With DD-PBE0 on HSE06 geometries, we obtain for Cl on O's site next to Fe on Ga's site in beta-Ga2O3 in C2/m (charge +1, spin 5/2, on the O site with 3 Ga at a mean 1.91 Å and the Ga site with 6 O at a mean 2.00 Å, about C1 symmetry, nucleus: Fe with 5 O at 1.93 to 2.13 Å and 1 Cl at 2.40 Å, part of the defect and with the most spin) (remark: transition-metal guests' couplings missed their lab check; the orbital term is left out, and may be large) an isotropic ⁵⁷Fe hyperfine coupling a of -20.7 MHz and an axial ⁵⁷Fe hyperfine coupling b (A∥ = a + 2b) of -0.07 MHz.